PBEsol gives a P dopant on a Ge site (site 2 of 8) in Ge2Si (#1) (on 1 of 16 sublattice sites) (remark: doubtful) a substitution energy of 0.22 eV.
r2SCAN+rVV10 predicts that I substituting for S (site 3 of 3) in Cd6S5Se (Pmmm) (1 in 20) (remark: doubtful: it includes the strain energy of another functional's geometry) has a substitution energy of 0.61 eV.
HSE06 predicts that Zn substituting for Ni in MoPtNi4 (F-43m) (1 in 16) has a substitution energy of -0.59 eV.
HSE06 predicts that a Cl dopant on an O site (site 2 of 4) in Ti3SnO8 (#3) (on 1 of 32 sublattice sites) has a substitution energy of 4.08 eV.
r2SCAN+SOC gives an Y dopant on a Sc site in CsCl-type ScAu (on 1 of 16 sublattice sites) (remark: doubtful: it includes the strain energy of another functional's geometry) a substitution energy of 0.02 eV.
HSE06 predicts that Cu substituting for Au in Heusler ZrAu2In (Fm-3m) (1 in 16) has a substitution energy of 0.53 eV.
r2SCAN+rVV10 gives a vanadium dopant on a Sn site in stannite-type Cu2CoSnSe4 (on 1 of 4 sublattice sites) a substitution energy of -0.50 eV.
r2SCAN+D3(BJ) gives an O dopant on a N site (5-fold site) in Nb4N5 (#87) (on 1 of 20 sublattice sites) a substitution energy of -1.89 eV.
MACE-MPA-0 (machine-learned potential) gives a H dopant on an O site (site 3 of 4) in SrLaTi2O6 (#31) (on 1 of 24 sublattice sites) a substitution energy of 5.18 eV.
r2SCAN+SOC predicts that a Si dopant on an As site (next to 2 Ga and 2 In) in In3GaAs3Sb (#25) (on 1 of 12 sublattice sites) (remark: doubtful: it includes the strain energy of another functional's geometry) has a substitution energy of 1.40 eV.
r²SCAN predicts that a Mo dopant on a Mn site (site 1 of 2) in MgMn5O8 (#119) (on 1 of 10 sublattice sites) (remark: not the ground state) has a substitution energy of 2.00 eV.
SevenNet-0 (machine-learned potential) predicts that V substituting for Fe in L12 FePd3 (Pm-3m) (1 in 8) has a substitution energy of -0.75 eV.
BEEF-vdW gives a Cd dopant on a Cu site in PdCuF6 (#148) (on 1 of 4 sublattice sites) (remark: doubtful: it includes the strain energy of another functional's geometry) a substitution energy of -1.96 eV.
r²SCAN predicts that a Hf dopant on a W site in tetragonal BaWO4 (on 1 of 8 sublattice sites) (remark: doubtful) has a substitution energy of 3.09 eV.
LDA gives N substituting for O (site 2 of 3) in Sr3Cu2O5 (Immm) (1 in 25) (remark: doubtful: it includes the strain energy of another functional's geometry) a substitution energy of 4.48 eV.
r²SCAN gives a Co dopant on a Pd site (site 1 of 3) in Pd2Au3Cu (#12) (on 1 of 12 sublattice sites) (remark: doubtful) a substitution energy of 0.63 eV.
mBEEF predicts that a Ru dopant on an Ir site in MgMoIr2 (#123) (on 1 of 16 sublattice sites) (remark: doubtful: it includes the strain energy of another functional's geometry) has a substitution energy of 0.76 eV.
PET-OMAD-S (machine-learned potential) predicts that a Cl dopant on a Se site in Y2TeSe (#160) (on 1 of 7 sublattice sites) has a substitution energy of 0.95 eV.
LDA predicts that an Ag dopant on a Mn site in orthorhombic MnAl6 (on 1 of 6 sublattice sites) (remark: doubtful: it includes the strain energy of another functional's geometry) has a substitution energy of 1.88 eV.
optB88-vdW predicts that a Si dopant on a N site (site 3 of 4) in Y6ScInN8 (#10) (on 1 of 16 sublattice sites) (remark: doubtful: it includes the strain energy of another functional's geometry) has a substitution energy of 5.54 eV.
LDA predicts that a S dopant on a P site (site 2 of 4) in Ga4NP2As (#8) (on 1 of 12 sublattice sites) (remark: doubtful: it includes the strain energy of another functional's geometry) has a substitution energy of 0.07 eV.
r2SCAN+D3(BJ) gives Te substituting for S (site 3 of 3) in Zr2SnS6 (P-3m1) (1 in 24) a substitution energy of 1.39 eV.
PBEsol gives a Mo dopant on a Sb site in YCd2SbO6 (#146) (on 1 of 4 sublattice sites) a substitution energy of -0.71 eV.
r2SCAN+rVV10 gives Fe substituting for Ge in stannite Cu2ZnGeS4 (I-42m) (1 in 4) (remark: doubtful: it includes the strain energy of another functional's geometry) a substitution energy of 0.09 eV.